Simulation summary

DFT-r2SCAN run on CuGa2Pt4Re in R-3m, rhombohedral finished: density of states within about 0.2 eV of the Fermi level = 0.471 states/eV per atom, spin polarisation near the Fermi level = -1.76 %
rVV10 run on Ga3AlN4 in R-3m, +0.75% biaxial strain in the (0001) plane (remark: doubtful) finished: hole mass (harmonic mean over directions) = 0.731 m_e
DFT-PBEsol run on SbScSe2Te, nanosheet finished: lowest optical phonon at the zone centre (negative if imaginary) = 59.99 cm⁻¹
DFT-PBEsol run on InNa3 in Fm-3m, cubic finished: density = 2.663 g/cm³, mean distance to the nearest neighbour = 3.339 Å, lattice constant a = 7.710 Å, mean distance from the In site to its 8 nearest neighbours = 3.339 Å
rev-vdW-DF2 run on AlGeNTi in P-6m2, hexagonal finished: lattice constant a = 3.069 Å, lattice constant c = 16.14 Å, density = 4.074 g/cm³, mean distance to the nearest neighbour = 2.372 Å, shortest distance from Al to its first shell of neighbours = 2.788 Å, longest distance from Al to its first shell of neighbours = 3.069 Å
DFT-PBE run on Ni3PtSi4 in Pm, monoclinic, biaxially strained by -1% in the (100) plane finished: longest distance from Ni to its first shell of neighbours = 2.775 Å, strain normal to the (100) plane = 0.843 %
rev-vdW-DF2 run on SSb4Se in P-3m1, trigonal finished: density = 6.003 g/cm³, mean distance to the nearest neighbour = 2.865 Å, lattice constant a = 4.120 Å, lattice constant c = 22.51 Å, mean distance from the Sb site to its 6 nearest neighbours = 3.036 Å
rigid-ion Morse (force field) run on GeO6Ti2 in C222, orthorhombic finished: bulk modulus = 98 GPa